{"formula": "triclinic AuSeH", "sg": "P-1", "xc": "HSE06+D3(BJ)", "density of states within about 0.2 eV of the Fermi energy [states/eV per atom]": 0.031}
{"formula": "tetragonal Be2SnGeP4", "sg": "I-4", "xc": "PBEsol", "Voigt–Reuss–Hill shear modulus [GPa]": 57.19, "E_Hill [GPa]": 139.6, "second-order elastic constant C11 [GPa]": 138.8, "second-order elastic constant C12 [GPa]": 56.11, "second-order elastic constant C13 [GPa]": 54.78}
{"formula": "cubic Ni3In", "sg": "Pm-3m", "case": "uniaxial [110] strain of -1%", "xc": "MACE-MPA-0 (machine-learned potential)", "lowest q = 0 optical phonon frequency ν_opt (minus sign if imaginary) [cm^-1]": 118.5}
{"formula": "cubic MgCdIn4O8", "sg": "F-43m", "xc": "r2SCAN", "lowest q = 0 optical phonon frequency ν_opt (minus sign if imaginary) [cm^-1]": 85.10, "isotropic average of the lattice thermal conductivity tensor at room temperature [W/(m K)]": 14.13, "lattice thermal conductivity (κ_xx + κ_yy + κ_zz)/3 at room temperature with one isotope per element [W/(m K)]": 14.23}